## Ru(0001) with no preadsorbed species, band of the antisymmetric N-C stretch of CH3 bonded to N (mixed with the rock of CH3 bonded to N; the lower in wavenumber of 2 such; one mode per cell) at the reacting site after the step Hf(NMe2)4 → Hf(NMe2)3* + NMe2*, slab model with a cell area of 1.0 nm²
GGA-PBEsol results
remark: the product may have lower forms
average length of the stretching bonds: 1.457 Å

## β-Si3N4(0001) with 6.0 NH2 and 6.0 NH per nm², band of the N-H stretch of weakly hydrogen-bonded NH2 bonded to Hf and Si (mixed with the antisymmetric N-H stretch of hydrogen-bonded NH2 bonded to Hf and Si; the higher in wavenumber of 2 such; one mode per cell) at the reacting site after the step N-H* + HfI4 → N-HfI3* + HI, 1.5 nm² cell
GGA-PBEsol results
remark: the product may have lower forms
average length of the stretching bonds: 1.028 Å

## hydroxylated α-cristobalite SiO2(101) (single silanols, 4.9 OH/nm²), band of the O-H stretch of hydrogen-bonded OH bonded to Hf and Si (one mode per cell) at the reacting site after the step O-HfCl3* + H2 → O-HfHCl2* + HCl (earlier: HfCl4 binds at O-H and loses Cl as HCl), slab model with a cell area of 1.6 nm²
r2SCAN+rVV10 results
remark: the product may have lower forms
average length of the stretching bonds: 0.977 Å
bond-projected interatomic force constant in Cartesian coordinates: 43.2 eV/Å²
H···O H-bond distance: 2.16 Å

## otherwise H-terminated Si(001)-2×1, band of the symmetric Ge-Si stretch of Si bonded to two Cl and two Ge (mixed with the symmetric Si-Cl stretch of Cl bonded to Si; one mode per cell) at the reacting site after the step SiCl2(g) → SiCl2* (at the two atoms of one dimer (bare Ge and bare Ge)), slab model with a cell area of 2.4 nm²
r2SCAN+rVV10 results
remark: the product may have lower forms
average length of the stretching bonds: 2.337 Å
bond-projected interatomic force constant in Cartesian coordinates: 9.2 eV/Å²

## hydroxylated α-Al2O3(1-102) slab bearing 4.1 terminal and 4.1 bridged OH per square nanometer of surface, band of the O-H stretch of OH bonded to Al and Hf (the higher in wavenumber of 2 such; one mode per cell) at the reacting site after the step O-H* + HfCl4 → O-HfCl3* + HCl, slab model with a cell area of 1.2 nm²
rev-vdW-DF2 results
remark: the product may have lower forms
average length of the stretching bonds: 0.973 Å

## amorphous InGaZnO4 slab bearing 6.9 OH per square nanometer of surface, band of the Ga-O stretch of O bonded to Ga and Si (mixed with the Si-O stretch of O bonded to Ga and Si; 2 modes per cell) at the reacting site after the step O-H* + O-SiH3* → (O)2SiH2* + H2 (earlier: SiH3(NiPr2) binds at O-H and loses NiPr2 as HNiPr2), slab model with a cell area of 1.2 nm²
GGA-PBEsol results
remark: one small patch, and a learned potential made the glass; the product may have lower forms
average length of the stretching bonds: 1.802 Å

## Mo(110) with no preadsorbed species, band of the C-H stretch of CH3 bonded to C (the lower in wavenumber of 2 such; one mode per cell) at the reacting site before the step Et* + H* → C2H6 (earlier: C2H6 dissociates at a bond to H), slab model with a cell area of 1.1 nm²
rev-vdW-DF2 results
average length of the stretching bonds: 1.163 Å

## Ir(111) with no preadsorbed species, band of the symmetric Ir-N stretch of NH2 bonded to two Ir (2 modes per cell) at the reacting site after the step N2H4 → NH2* + NH2* (N2H4 dissociates at its N-N bond), slab model with a cell area of 1.0 nm²
GGA-PBEsol results
remark: the product may have lower forms
average length of the stretching bonds: 2.068 Å

## amorphous HfO2 slab bearing 6.7 OH per square nanometer of surface, band of the antisymmetric Hf-O stretch of O bonded to two Hf (mixed with the antisymmetric Hf-O stretch of OH bonded to two Hf; one mode per cell) at the reacting site after the step O-H* + O-HfCl3* → (O)2HfCl2* + HCl (earlier: HfCl4 binds at O-H and loses Cl as HCl), slab model with a cell area of 1.2 nm²
GGA-PBEsol results
remark: one small patch, and a learned potential made the glass; the product may have lower forms
average length of the stretching bonds: 1.952 Å

## W(110) with no preadsorbed species, band of the W-O stretch of O bonded to Mo and W (mixed with the Mo-O stretch of O bonded to Mo and W; one mode per cell) at the reacting site after the step MoOCl4 → MoOCl3* + Cl*, slab model with a cell area of 1.1 nm²
rev-vdW-DF2 results
remark: the product may have lower forms
average length of the stretching bonds: 1.904 Å

## Ge(100)-(2×1), with one H on each dimer atom, band of the Ge-N stretch of N bonded to two C and Ge (mixed with the skeletal bend at N bonded to two C and Ge; the higher in wavenumber of 2 such; one mode per cell) at the reacting site after the step Ge-H* + Hf(NEtMe)4 → Ge-NEtMe* + HfH(NEtMe)3, 1.3 nm² cell
rev-vdW-DF2 results
remark: the product may have lower forms
average length of the stretching bonds: 1.871 Å

## AlN(10-10) surface with each top-layer Al capped by one NH2 and each top-layer N by one H, band of the antisymmetric Si-C stretch of CH3 bonded to Si (mixed with the rock of CH3 bonded to Si; 2 modes per cell) at the reacting site after the step N-H* + SiMe3(NMe2) → N-SiMe3* + HNMe2, slab model with a cell area of 0.9 nm²
r2SCAN+rVV10 results
remark: the product may have lower forms
average length of the stretching bonds: 1.876 Å
bond-projected interatomic force constant in Cartesian coordinates: 14.2 eV/Å²
relative contribution of the named vibration to the band: 55 %